Crystal	Space group	System	Method	Remark	Result
LiNbO2	P63/mmc	Cd substituting for Li, 1 in 8	DFT-r2SCAN	-	unit-cell parameter a 2.920 Å; c 10.87 Å; average distance from the dopant site to its 6 nearest neighbors 2.295 Å; relative change in mean atomic volume 5.363 %
Nb₃Ta₅C₂N₂	P3m1	substitutional Hf on the Nb site (HfNb) (site 1 of 3), 1 of 12 replaced	DFT-r2SCAN	-	substitutional energy -0.34 eV
Al₂Ag₅CuNi₂	Pm	-	WC	-	volume 15.0 A^3/atom
Sn₃NiPd₂Sc₃	P6̄2m	neutral Sc vacancy (VSc), 27-atom supercell	DFT-r2SCAN	-	average outward displacement of the defect's nearest neighbors -0.015 Å; largest displacement of a host atom 0.161 Å
MoHfSb₄	Cm	(0 1 0)-oriented surface, d_slab = 5.4 Å	DFT-r2SCAN	-	average distance from each atom to its closest neighbor 2.785 Å; height difference between the highest and lowest nuclei in the film 4.200 Å; smallest interatomic separation 2.657 Å
Mg2Hf2Ti	I4/mmm	neutral H interstitial, 25-atom cell	GAM	-	near-Fermi-level density of states (DOS, window half-width ≈ 0.4 eV) 0.745 states/eV per atom
AgIr₂Mg₆	P3̄m1	(101̄0)-oriented surface, d_slab = 7.9 Å	DFT-PBEsol	-	γ_surf 1.40 J m-2
Hf4CuZn	P4/mcc	neutral Zn-on-Hf antisite, 24-atom cell, from the pure elements	BEEF-vdW	doubtful: it includes the strain energy of another functional's geometry	defect formation energy 0.28 eV
Pd₆SiSb₂	P31m	substitutional As on the Sb site (AsSb), 1 of 12 replaced	r2SCAN+rVV10	-	near-Fermi-level density of states (DOS, window half-width ≈ 0.4 eV) 0.329 states/eV per atom
Sn₃Ir₂Ti₃	P6̄2m	substitutional Zr on the Ti site (ZrTi), 1 of 9 replaced	DFT-r2SCAN	-	near-Fermi-level density of states (DOS, window half-width ≈ 0.4 eV) 0.676 states/eV per atom
ZrHf₃P₃O	Imma	-	DFT-r2SCAN	-	near-Fermi-level density of states (DOS, window half-width ≈ 0.4 eV) 0.491 states/eV per atom
Pd₂Sc₂Ge	C2/c	substitutional Cu on the Pd site (CuPd), 1 of 12 replaced	DFT-HSE06	-	substitutional energy 1.22 eV
1T-CoSe₂	-	atomically thin sheet, 1L nanosheet	DFT-HSE06	doubtful: it includes the strain energy of another functional's geometry	ΔEf -0.23 eV atom⁻¹
IrPdGe	P4/nmm	(100) surface, 5.8 Å film	WC	-	near-Fermi-level density of states (DOS, window half-width ≈ 0.2 eV) 0.751 states/eV per atom
Pd₂V₅Ti	P4̄m2	substitutional Ta on the Ti site (Ta_{Ti}), 1 of 4 replaced	r2SCAN-L	doubtful: it includes the strain energy of another functional's geometry	substitutional energy 0.47 eV
Cd₃S₂Se	Immm	-	DFT-HSE06	-	computed largest gap near EF 0.702 eV; computed HOMO-LUMO energy gap ΔEHL 0.702 eV
NiYF₅	C2/c	(1 0 0)-oriented surface, d_slab = 8.1 Å	DFT-HSE06	not the ground state	average distance from each atom to its closest neighbor 2.028 Å; height difference between the highest and lowest nuclei in the film 6.223 Å; smallest interatomic separation 1.922 Å
ZrKSe₂F	P2₁/m	(0 1 0)-oriented surface, d_slab = 3.8 Å	r2SCAN+SOC	-	VBM depth below vacuum 6.10 eV
Pt₂Ti	Immm	(0 1 0)-oriented surface, d_slab = 11.3 Å	DFT (LDA)	doubtful: it includes the strain energy of another functional's geometry	γ_surf 3.15 J m-2
Ti₄La₃CaO₁₂	Pm	neutral O vacancy (VO) (site 1 of 8), supercell size: 40 atoms, reference: pure elements	DFT-r2SCAN	-	defect formation energy 6.58 eV
RuP₃	P1̄	-	r2SCAN+D3(BJ)	-	ΔEf -0.64 eV atom⁻¹
PtFe₈	I4/mmm	-	DFT-PBEsol	-	volume 11.7 A^3/atom
Mn₃P	I4̄	(1 1 0)-oriented surface, d_slab = 12.4 Å	PBEsol+DMFT	-	largest long-lived d-shell local moment in the paramagnetic state 1.906 μ_B; maximum equal-time d-shell moment 2.643 μ_B
CoC4N2H8O4	C2/m	sheet, 2 layers	HISS	-	VBM depth below vacuum 7.10 eV